{"compound": "CsSiTe₃", "space_group": "Cc", "system": "neutral Te vacancy (V_Te) (site 4 of 6), 40 atoms per supercell", "method": "DD-r2SCANH", "theoretical maximum gap around the Fermi energy [eV]": 2.115, "theoretical energy separation between the highest filled and lowest empty states [eV]": 2.115}